Calculated properties

## ordered Zr₀.₅Ti₀.₅GeO₄ (Immm)
DFT-PBEsol results
mixing energy relative to TiGeO₄ and ZrGeO₄ in the Cmmm structure: 5.728 meV/atom